Calculated properties

Formula  Space group  System  Method  Remark  Result
ScNbP2  R3m, No. 160  -  PBEsol+DMFT  -  calculated bandgap 0.0 eV
CuAuCdGeS3Te  P1, No. 1  P = 4 GPa  HSE06  doubtful: two programs disagree under PBEsol  calculated minimum direct energy gap 1.198 eV
TiCoAl  I4mm, No. 107  -  HSE06  -  Debye temperature ΘD from the average sound velocity 551.2 K
Mn3WV8  P-4m2  -  PBEsol  -  calculated bandgap 0.0 eV
Nb5W  C2/m, No. 12  -  PBEsol  -  V/N 17 Å³/atom
Ga2AsSb  R-3m, No. 166  -  SOGGA11  -  DOS within ~0.2 eV of EF 0.444 states/eV per atom; mean Fermi speed 9.546 10⁵ m/s
InP  -  uniaxial ε_[110] = +2.4%, ε⊥ = 0  Vashishta (force field)  -  strain energy per atom 5.115 meV per atom; uniaxial stress σ (positive in tension) 2.640 GPa
Sn3TeS2Se3  P3m1, No. 156  -  r2SCAN+D3(BJ)  -  lowest zone-center optical phonon frequency (negative if imaginary) 16.89 1/cm